DFT results

compound	symmetry	functional	d_max from Ta to its first coordination shell [Å]
NaTa3O8	Pmmn	DFT (PBEsol)	2.027